Calculated properties

formula; space group; system; expt.; theory; remark; result
alpha-iron disilicide; -; -; formation enthalpy -77.8 kJ/mol (tetragonal); DFT-r2SCAN; -; energy of formation -0.21 eV/atom
AlBNP; P3m1; -1.5% biaxial strain in the (0001) plane; -; DFT-r2SCAN; -; volume 11.2 Å³/atom
CaZr2Ni2; No. 139; -; -; DFT-HSE06; -; energy of formation -0.11 eV/atom
Cs2SrSn2Se3S; Cm; -; -; DFT-r2SCAN; -; volume 34.8 Å³/atom
yttrium oxyorthogermanate; No. 36; +1% biaxial strain in the (001) plane; -; DFT-r2SCAN; without LO-TO splitting; top optical phonon 827 cm-1
InAl3AsSb3; No. 160; -; -; PET-OMAD-S (machine-learned potential); -; "elastic constant C44 22.20 GPa; Poisson's ratio (Hill average) 0.287; Vickers hardness (empirical estimate) 3.763 GPa; longitudinal speed of sound in a polycrystal 4.264 km/s; transverse speed of sound in a polycrystal 2.330 km/s; elastic Debye temperature 252.5 K"
Cu6SnWSe4S4; No. 44; +2.4% biaxial strain in the (010) plane; -; r2SCAN+SOC; -; volume 21.6 Å³/atom
Nb2S3O; No. 6; -; -; rVV10; -; calculated band gap 0.00 eV
Li2MgGeS2Se2; No. 5; -; -; PET-OMAD-S (machine-learned potential); -; volume 21.9 Å³/atom
sodium hydride; No. 225; -; -; rev-vdW-DF2; -; calculated smallest direct gap 4.707 eV
Ti4Cr4CN3; I4mm; -; -; DFT-r2SCAN; -; energy of formation -1.04 eV/atom
Cd3IrAu2; No. 123; -; -; DFT-r2SCAN; -; lowest optical phonon at the zone centre (negative if imaginary) 47.41 cm⁻¹
Ca2SeS; No. 166; -; -; MS1; -; volume 25.2 Å³/atom
VPt4; No. 87; -; -; AM05; doubtful: it includes the strain energy of another functional's geometry; energy of formation -0.37 eV/atom
CsRb2TlCl4; I4/mmm; -; -; DFT-PBEsol; -; "mean electronic relative permittivity 2.892; long-wavelength refractive index (mean over directions) 1.700; birefringence (extraordinary less ordinary index) -0.014"
Ti2VMoC4; No. 160; -; -; DFT-PBEsol; -; bulk modulus 305 GPa
Co2AuSi2; No. 127; -; -; SCAN+rVV10; doubtful: it includes the strain energy of another functional's geometry; energy of formation -0.29 eV/atom
K4TeSe; No. 123; -; -; DFT-HSE06; -; volume 41.9 Å³/atom
K2CaH3F; No. 71; -; -; DFT (LDA); -; volume 17.5 Å³/atom
La2Y2PSbBi2; No. 10; +2.4% biaxial strain in the (100) plane; -; DFT-HSE06; -; volume 32.0 Å³/atom
Ga2BNP2; Cm; -; -; rev-vdW-DF2; -; mean electron mass 0.35 m_e
Mo2ZrS3Te3; No. 156; -; -; rVV10; -; calculated band gap 0.00 eV
CsRbLi2S2; No. 99; -; -; DFT-PBEsol; -; energy of formation -1.23 eV/atom
Ba6S5; No. 12; -; -; DFT-r2SCAN; -; mean distance from the Ba site to its 5 nearest neighbours 3.208 Å